| crystal | space group | method | remark | result |
|---|---|---|---|---|
| rhombohedral As4Ga2In3Sb | No. 160 | PET-OMAD-S (machine-learned potential) | - | Voigt–Reuss–Hill shear modulus 8.88 GPa; Young's modulus (Voigt–Reuss–Hill average) 25.19 GPa; single-crystal elastic constant C11 81.08 GPa; single-crystal elastic constant C12 37.58 GPa; single-crystal elastic constant C13 31.41 GPa; single-crystal elastic constant C33 104.5 GPa |
| monoclinic CrF5Li2O | No. 8 | GGA-PBEsol | - | Voigt–Reuss–Hill shear modulus 16.50 GPa; Young's modulus (Voigt–Reuss–Hill average) 43.59 GPa; largest local spin magnetic moment μ_spin 0.845 μB; VRH Poisson's ratio 0.321; polycrystalline longitudinal elastic wave velocity v_l 4.660 km s⁻¹; S-wave velocity of the polycrystalline material 2.393 km s⁻¹ |
| orthorhombic Cu2HfRb2S4 | No. 21 | GGA-PBEsol | - | Voigt–Reuss–Hill shear modulus 20.76 GPa; Young's modulus (Voigt–Reuss–Hill average) 51.96 GPa; VRH Poisson's ratio 0.252; polycrystalline longitudinal elastic wave velocity v_l 3.615 km s⁻¹; S-wave velocity of the polycrystalline material 2.083 km s⁻¹ |
| Sr4Zn | Pm-3m | PET-OMat-S (machine-learned potential) | - | Voigt–Reuss–Hill shear modulus 6.02 GPa; Young's modulus (Voigt–Reuss–Hill average) 15.78 GPa; single-crystal elastic constant C11 21.78 GPa; single-crystal elastic constant C12 9.85 GPa; single-crystal elastic constant C44 6.07 GPa; VRH Poisson's ratio 0.310 |
| cubic CaLu2O4 | No. 227 | PET-OMat-S+D3(BJ) (machine-learned potential) | - | Voigt–Reuss–Hill shear modulus 44.20 GPa; Young's modulus (Voigt–Reuss–Hill average) 118.7 GPa; single-crystal elastic constant C11 162.7 GPa; single-crystal elastic constant C12 106.4 GPa; single-crystal elastic constant C44 59.84 GPa; VRH Poisson's ratio 0.342 |
| monoclinic BaP4 | No. 14 | GGA-PBEsol | - | Voigt–Reuss–Hill shear modulus 10.98 GPa; Young's modulus (Voigt–Reuss–Hill average) 30.14 GPa; VRH Poisson's ratio 0.372; polycrystalline longitudinal elastic wave velocity v_l 4.094 km s⁻¹; S-wave velocity of the polycrystalline material 1.848 km s⁻¹; Debye temperature (elastic) 206.9 K |
| tetragonal NiRh2Sb | No. 139 | SevenNet-l3i5 (machine-learned potential) | - | Voigt–Reuss–Hill shear modulus 45.52 GPa; Young's modulus (Voigt–Reuss–Hill average) 126.7 GPa; single-crystal elastic constant C11 246.3 GPa; single-crystal elastic constant C12 156.1 GPa; single-crystal elastic constant C13 177.1 GPa; single-crystal elastic constant C33 249.5 GPa |
| MgSi2O5 | Cmcm | rigid-ion Morse (force field) | doubtful: it relaxed to a cell whose proportions differ from the given one's by over 8% | Voigt–Reuss–Hill shear modulus 71.78 GPa; Young's modulus (Voigt–Reuss–Hill average) 186.0 GPa; VRH Poisson's ratio 0.295; polycrystalline longitudinal elastic wave velocity v_l 8.640 km s⁻¹; S-wave velocity of the polycrystalline material 4.657 km s⁻¹; Debye temperature (elastic) 716.9 K |
| monoclinic AsIn3PSb | No. 8 | SevenNet-0 (machine-learned potential) | - | Voigt–Reuss–Hill shear modulus 13.97 GPa; Young's modulus (Voigt–Reuss–Hill average) 37.57 GPa; VRH Poisson's ratio 0.344; empirical-model Hv 2.110 GPa; polycrystalline longitudinal elastic wave velocity v_l 3.380 km s⁻¹; S-wave velocity of the polycrystalline material 1.647 km s⁻¹ |
| orthorhombic CuFrO2 | No. 63 | GGA-PBEsol | - | Voigt–Reuss–Hill shear modulus 11.51 GPa; Young's modulus (Voigt–Reuss–Hill average) 30.96 GPa; VRH Poisson's ratio 0.345; polycrystalline longitudinal elastic wave velocity v_l 2.870 km s⁻¹; S-wave velocity of the polycrystalline material 1.395 km s⁻¹; Debye temperature (elastic) 165.6 K |
| tetragonal Ge2IrNi2Pt | No. 99 | PET-OMat-S (machine-learned potential) | - | Voigt–Reuss–Hill shear modulus 56.42 GPa; Young's modulus (Voigt–Reuss–Hill average) 154.7 GPa; single-crystal elastic constant C11 244.5 GPa; single-crystal elastic constant C12 178.0 GPa; single-crystal elastic constant C13 159.9 GPa; single-crystal elastic constant C33 327.8 GPa |
| monoclinic MgSSe2TeZn3 | No. 6 | GGA-PBEsol | - | Voigt–Reuss–Hill shear modulus 23.73 GPa; Young's modulus (Voigt–Reuss–Hill average) 62.67 GPa; maximum phonon frequency at Γ (simulation cell) 313.1 cm⁻¹; E_mix (ref. MgZn3Se3Te and MgZn3S3Te, both Amm2) 8.242 meV per atom; VRH Poisson's ratio 0.321; polycrystalline longitudinal elastic wave velocity v_l 4.376 km s⁻¹ |
| cubic LaNiSb | No. 216 | PET-OMAD-S (machine-learned potential) | - | Voigt–Reuss–Hill shear modulus 35.23 GPa; Young's modulus (Voigt–Reuss–Hill average) 92.58 GPa; single-crystal elastic constant C11 180.5 GPa; single-crystal elastic constant C12 34.23 GPa; single-crystal elastic constant C44 20.56 GPa; VRH Poisson's ratio 0.314 |
| cubic Ga3Ge4Pt4Zn | No. 215 | MACE-MPA-0 (machine-learned potential) | - | Voigt–Reuss–Hill shear modulus 17.85 GPa; Young's modulus (Voigt–Reuss–Hill average) 50.49 GPa; single-crystal elastic constant C11 112.8 GPa; single-crystal elastic constant C12 91.17 GPa; single-crystal elastic constant C44 24.97 GPa; VRH Poisson's ratio 0.414 |
| tetragonal CuPSe2Tl2 | No. 119 | PET-OMat-S (machine-learned potential) | - | Voigt–Reuss–Hill shear modulus 20.39 GPa; Young's modulus (Voigt–Reuss–Hill average) 53.35 GPa; single-crystal elastic constant C11 79.67 GPa; single-crystal elastic constant C12 22.09 GPa; single-crystal elastic constant C13 38.44 GPa; single-crystal elastic constant C33 59.70 GPa |
| Rb2MgGeO4 | I-4 | LDA | - | Voigt–Reuss–Hill shear modulus 27.07 GPa; Young's modulus (Voigt–Reuss–Hill average) 71.66 GPa; single-crystal elastic constant C11 144.5 GPa; single-crystal elastic constant C12 38.75 GPa; single-crystal elastic constant C13 54.21 GPa; single-crystal elastic constant C33 65.80 GPa |
| cubic AsAuBa2 | No. 225 | PET-OMAD-S (machine-learned potential) | - | Voigt–Reuss–Hill shear modulus 20.94 GPa; Young's modulus (Voigt–Reuss–Hill average) 53.20 GPa; single-crystal elastic constant C11 76.83 GPa; single-crystal elastic constant C12 19.56 GPa; single-crystal elastic constant C44 16.95 GPa; VRH Poisson's ratio 0.271 |
| tetragonal Ba4MgSn | No. 123 | SevenNet-0 (machine-learned potential) | - | Voigt–Reuss–Hill shear modulus 6.77 GPa; Young's modulus (Voigt–Reuss–Hill average) 17.99 GPa; single-crystal elastic constant C11 28.65 GPa; single-crystal elastic constant C12 12.70 GPa; single-crystal elastic constant C13 11.84 GPa; single-crystal elastic constant C33 26.50 GPa |
| ScCu2GaO4 | P-3m1 | GGA-PBEsol | - | Voigt–Reuss–Hill shear modulus 51.62 GPa; Young's modulus (Voigt–Reuss–Hill average) 139.4 GPa; single-crystal elastic constant C11 217.9 GPa; single-crystal elastic constant C12 80.83 GPa; single-crystal elastic constant C13 109.7 GPa |
| tetragonal CoCuPt | No. 129 | EAM (force field) | - | Voigt–Reuss–Hill shear modulus 51.83 GPa; Young's modulus (Voigt–Reuss–Hill average) 141.5 GPa; single-crystal elastic constant C11 260.9 GPa; single-crystal elastic constant C12 119.7 GPa; single-crystal elastic constant C13 158.2 GPa; single-crystal elastic constant C33 185.7 GPa |
| trigonal Ta4W5 | No. 164 | EAM (force field) | - | Voigt–Reuss–Hill shear modulus 109.9 GPa; Young's modulus (Voigt–Reuss–Hill average) 287.3 GPa; single-crystal elastic constant C11 405.7 GPa; single-crystal elastic constant C12 178.6 GPa; single-crystal elastic constant C13 165.0 GPa; single-crystal elastic constant C33 409.4 GPa |
| trigonal AlGa5N2P4 | No. 156 | GGA-PBEsol | - | Voigt–Reuss–Hill shear modulus 51.35 GPa; Young's modulus (Voigt–Reuss–Hill average) 131.3 GPa; single-crystal elastic constant C11 164.2 GPa; single-crystal elastic constant C12 65.26 GPa; single-crystal elastic constant C13 54.37 GPa; single-crystal elastic constant C33 217.8 GPa |
| rhombohedral As3Ga5PSb | No. 160 | PET-OMat-S (machine-learned potential) | - | Voigt–Reuss–Hill shear modulus 36.87 GPa; Young's modulus (Voigt–Reuss–Hill average) 91.04 GPa; single-crystal elastic constant C11 110.4 GPa; single-crystal elastic constant C12 32.31 GPa; single-crystal elastic constant C13 26.61 GPa; single-crystal elastic constant C33 122.7 GPa |
| Mo2CSi | Pmn21 | MACE-MPA-0 (machine-learned potential) | - | Voigt–Reuss–Hill shear modulus 83.19 GPa; Young's modulus (Voigt–Reuss–Hill average) 223.2 GPa; VRH Poisson's ratio 0.341; polycrystalline longitudinal elastic wave velocity v_l 6.714 km s⁻¹; S-wave velocity of the polycrystalline material 3.295 km s⁻¹; Debye temperature (elastic) 473.8 K |